crystal  space group  functional  net magnetic moment μ [μ_B/atom]
LiCaH3  R-3c  r2SCAN+rVV10  0.00
monoclinic Na$_2$CuFe$_3$O$_8$  C2/m, No. 12  r²SCAN  0.50
orthorhombic BaCdGe  Pnma, No. 62  PBE  0.00
orthorhombic Y$_2$Ir$_5$B$_4$  Fmmm, No. 69  r²SCAN  0.00
rhombohedral MgBe$_4$CN$_2$  R-3m, No. 166  r²SCAN  0.00
KThTa2N5  P4/mmm  r²SCAN  0.00
monoclinic Al$_2$SiO$_2$N$_2$  P2/m, No. 10  r²SCAN  0.00
tetragonal KPdOsCl$_7$  P4$_2$/mmc, No. 131  r²SCAN  0.00